Computed values

According to r²SCAN, C2 Nb1 Zr1 in R-3m, rhombohedral has a spin polarisation of the current, negative for the minority spin of 0.00 %, a lowest plasma frequency of any direction of 5.55 eV, a highest plasma frequency of any direction of 5.99 eV, a resistivity times mean free path of 10.9 10⁻¹⁶ Ω m², a resistivity times mean free path, along the best axis of 9.9 10⁻¹⁶ Ω m² and a resistivity times mean free path, along the worst axis of 11.5 10⁻¹⁶ Ω m². According to r²SCAN, Mg2PtSi2 in C2/m has a spin polarisation of the current, negative for the minority spin of 0.00 %, a lowest plasma frequency of any direction of 3.24 eV, a highest plasma frequency of any direction of 5.65 eV, a resistivity times mean free path of 19.1 10⁻¹⁶ Ω m², a resistivity times mean free path, along the best axis of 13.0 10⁻¹⁶ Ω m² and a resistivity times mean free path, along the worst axis of 32.1 10⁻¹⁶ Ω m². At the r²SCAN+rVV10 level, Pt2Mo-type MoNi2 in Immm shows a spin polarisation of the current, negative for the minority spin of 0.00 %, a root-mean-square Fermi velocity of 4.45 10⁵ m/s, a lowest plasma frequency of any direction of 4.09 eV, a resistivity times mean free path of 8.2 10⁻¹⁶ Ω m², a resistivity times mean free path, along the best axis of 5.6 10⁻¹⁶ Ω m² and a resistivity times mean free path, along the worst axis of 12.9 10⁻¹⁶ Ω m². According to r²SCAN, Ba4 Nb14 O23 in Cmmm, orthorhombic has a spin polarisation of the current, negative for the minority spin of 0.00 %, a lowest plasma frequency of any direction of 1.05 eV, a highest plasma frequency of any direction of 2.94 eV, a resistivity times mean free path of 41.8 10⁻¹⁶ Ω m², a resistivity times mean free path, along the best axis of 19.9 10⁻¹⁶ Ω m² and a resistivity times mean free path, along the worst axis of 94.9 10⁻¹⁶ Ω m². According to r²SCAN, In1 Pd3 Sr2 in R-3m, rhombohedral has a spin polarisation of the current, negative for the minority spin of 0.00 %, a lowest plasma frequency of any direction of 3.69 eV, a highest plasma frequency of any direction of 4.47 eV, a resistivity times mean free path of 18.4 10⁻¹⁶ Ω m², a resistivity times mean free path, along the best axis of 14.4 10⁻¹⁶ Ω m² and a resistivity times mean free path, along the worst axis of 21.4 10⁻¹⁶ Ω m². At the r²SCAN+rVV10 level, Ga1 Hf5 Sn3 in P6_3/mcm, hexagonal shows a spin polarisation of the current, negative for the minority spin of 0.00 %, a root-mean-square Fermi velocity of 3.62 10⁵ m/s, a lowest plasma frequency of any direction of 2.36 eV, a resistivity times mean free path of 22.3 10⁻¹⁶ Ω m², a resistivity times mean free path, along the best axis of 15.2 10⁻¹⁶ Ω m² and a resistivity times mean free path, along the worst axis of 29.0 10⁻¹⁶ Ω m². According to r²SCAN+rVV10, Zr4AsTe5 in P3m1 has a spin polarisation of the current, negative for the minority spin of 0.00 %, a root-mean-square Fermi velocity of 4.50 10⁵ m/s, a lowest plasma frequency of any direction of 0.43 eV, a resistivity times mean free path of 31.7 10⁻¹⁶ Ω m², a resistivity times mean free path, along the best axis of 21.5 10⁻¹⁶ Ω m² and a resistivity times mean free path, along the worst axis of 712.0 10⁻¹⁶ Ω m². According to r²SCAN+rVV10, F5 Hg2 Si1 in P2_1/m, monoclinic has a spin polarisation of the current, negative for the minority spin of 0.00 %, a root-mean-square Fermi velocity of 11.89 10⁵ m/s, a lowest plasma frequency of any direction of 0.17 eV, a resistivity times mean free path of 49.3 10⁻¹⁶ Ω m², a resistivity times mean free path, along the best axis of 16.5 10⁻¹⁶ Ω m² and a plasma frequency along a of 0.20 eV. According to r²SCAN, Pd3 Ti2 in Cmcm, orthorhombic has a spin polarisation of the current, negative for the minority spin of 0.00 %, a lowest plasma frequency of any direction of 2.68 eV, a highest plasma frequency of any direction of 3.24 eV, a resistivity times mean free path of 17.2 10⁻¹⁶ Ω m², a resistivity times mean free path, along the best axis of 14.8 10⁻¹⁶ Ω m² and a resistivity times mean free path, along the worst axis of 21.9 10⁻¹⁶ Ω m². At the r²SCAN level, Ti4CdC3 in P63/mmc shows a spin polarisation of the current, negative for the minority spin of 0.00 %, a lowest plasma frequency of any direction of 1.64 eV, a highest plasma frequency of any direction of 3.77 eV, a resistivity times mean free path of 22.2 10⁻¹⁶ Ω m², a resistivity times mean free path, along the best axis of 16.9 10⁻¹⁶ Ω m² and a resistivity times mean free path, along the worst axis of 60.8 10⁻¹⁶ Ω m². According to r²SCAN, S4 Si1 Y5 in I4/m, tetragonal has a spin polarisation of the current, negative for the minority spin of 0.00 %, a lowest plasma frequency of any direction of 4.62 eV, a highest plasma frequency of any direction of 5.28 eV, a resistivity times mean free path of 16.7 10⁻¹⁶ Ω m², a resistivity times mean free path, along the best axis of 14.3 10⁻¹⁶ Ω m² and a resistivity times mean free path, along the worst axis of 18.2 10⁻¹⁶ Ω m². According to r²SCAN, Ir1 Te1 Y4 in Pnma, orthorhombic has a spin polarisation of the current, negative for the minority spin of 39 %, a lowest plasma frequency of any direction of 0.87 eV, a highest plasma frequency of any direction of 2.40 eV, a resistivity times mean free path of 42.5 10⁻¹⁶ Ω m², a resistivity times mean free path, along the best axis of 20.9 10⁻¹⁶ Ω m² and a resistivity times mean free path, along the worst axis of 110.9 10⁻¹⁶ Ω m². At the r²SCAN level, Ga1 Ge1 Sr1 in P6_3/mmc, hexagonal shows a spin polarisation of the current, negative for the minority spin of 0.00 %, a lowest plasma frequency of any direction of 2.44 eV, a highest plasma frequency of any direction of 3.47 eV, a resistivity times mean free path of 30.4 10⁻¹⁶ Ω m², a resistivity times mean free path, along the best axis of 23.0 10⁻¹⁶ Ω m² and a resistivity times mean free path, along the worst axis of 36.3 10⁻¹⁶ Ω m². According to r²SCAN, Ta5GeB2 in I4/mcm has a spin polarisation of the current, negative for the minority spin of 0.00 %, a lowest plasma frequency of any direction of 3.49 eV, a highest plasma frequency of any direction of 3.58 eV, a resistivity times mean free path of 19.5 10⁻¹⁶ Ω m², a resistivity times mean free path, along the best axis of 18.5 10⁻¹⁶ Ω m² and a resistivity times mean free path, along the worst axis of 21.8 10⁻¹⁶ Ω m². According to r²SCAN, Ta2AlC MAX phase has a spin polarisation of the current, negative for the minority spin of 0.00 %, a lowest plasma frequency of any direction of 2.49 eV, a highest plasma frequency of any direction of 5.96 eV, a resistivity times mean free path of 14.0 10⁻¹⁶ Ω m², a resistivity times mean free path, along the best axis of 10.3 10⁻¹⁶ Ω m² and a resistivity times mean free path, along the worst axis of 47.6 10⁻¹⁶ Ω m². At the r²SCAN+rVV10 level, AuNb2Se6 in C2/m shows a spin polarisation of the current, negative for the minority spin of 0.00 %, a root-mean-square Fermi velocity of 3.48 10⁵ m/s, a lowest plasma frequency of any direction of 0.70 eV, a resistivity times mean free path of 41.7 10⁻¹⁶ Ω m², a resistivity times mean free path, along the best axis of 18.3 10⁻¹⁶ Ω m² and a resistivity times mean free path, along the worst axis of 242.7 10⁻¹⁶ Ω m². At the r²SCAN level, Ti2Si in I4/mcm shows a spin polarisation of the current, negative for the minority spin of 0.00 %, a lowest plasma frequency of any direction of 2.58 eV, a highest plasma frequency of any direction of 3.90 eV, a resistivity times mean free path of 20.0 10⁻¹⁶ Ω m², a resistivity times mean free path, along the best axis of 12.9 10⁻¹⁶ Ω m² and a resistivity times mean free path, along the worst axis of 27.5 10⁻¹⁶ Ω m². At the r²SCAN+rVV10 level, As1 Pd2 Se1 in P2_1/c, monoclinic shows a spin polarisation of the current, negative for the minority spin of 0.00 %, a root-mean-square Fermi velocity of 3.57 10⁵ m/s, a lowest plasma frequency of any direction of 2.31 eV, a resistivity times mean free path of 21.9 10⁻¹⁶ Ω m², a resistivity times mean free path, along the best axis of 14.5 10⁻¹⁶ Ω m² and a resistivity times mean free path, along the worst axis of 33.5 10⁻¹⁶ Ω m². At the r²SCAN+rVV10 level, Y3Ag in Pnma shows a spin polarisation of the current, negative for the minority spin of 0.00 %, a root-mean-square Fermi velocity of 1.82 10⁵ m/s, a lowest plasma frequency of any direction of 1.25 eV, a resistivity times mean free path of 60.5 10⁻¹⁶ Ω m², a resistivity times mean free path, along the best axis of 59.1 10⁻¹⁶ Ω m² and a resistivity times mean free path, along the worst axis of 62.7 10⁻¹⁶ Ω m².